DFT results

An O atom (bonded to 1 In and 3 Zn; 3.09 Å from the defect) at an O vacancy holding one H (charge -1; as H on metal; the missing O was bonded to 1 In and 3 Zn; nearest metals In at 1.4 Å, Zn at 1.8 Å, Zn at 2.1 Å, Zn at 2.7 Å and Zn at 3.3 Å) in amorphous In-Zn mixed oxide with a molar In-to-Zn ratio of 1:3 was studied in LAK on r2SCAN geometries (remark: such values missed their lab check; a learned potential made the glass; it may ionize in a larger cell; metals trap two of the electrons, and in HSE06 such forms are almost never as stable as charge +1), where its ¹⁷O quadrupolar coupling constant C_Q equals -2.48 MHz.
The 12 non-hydroxyl O atoms (those within 4 Å of the defect) at interstitial H (charge -1; as a hydroxyl; nearest metals Zn at 2.0 Å, In at 2.4 Å, In at 2.7 Å, In at 2.7 Å and In at 3.0 Å) in amorphous In-Zn mixed oxide with a molar In-to-Zn ratio of 1:1 was studied in r2SCAN meta-GGA (remark: not checked against measurements; a learned potential made the glass; metals trap two of the electrons, and in HSE06 such forms are almost never as stable as charge +1; without the cell's charged background, about 0.2 eV higher per unit of positive charge), where its site-averaged initial-state O 1s CLBE shift relative to the same sites without the defect equals -0.07 eV.
the gas-phase dissociative electron attachment e⁻ + Hdmae → dmae + H⁻ (parent molecule: 2-dimethylaminoethanol, dmae: 2-dimethylaminoethoxyl radical) was studied in r2SCAN-D4//ωB97X-D3(BJ) (remark: not checked against measurements), where its thermochemical threshold at 0 K equals 3.33 eV.
Within rev-vdW-DF2, MoOCl4(ads) on NH-precovered Mo(110) with a NH areal density of 10.7 × 10^14 cm⁻² (cell cross-section 1.12 nm^2) (remark: this method missed its lab check on clean surfaces; the layer rearranges into a higher form than its reference, and a lower one may exist; an adsorbed state may be short-lived; it may split as it lands) is found to have a change in adsorption energy relative to the clean surface (positive = weaker binding) of 2.68 eV.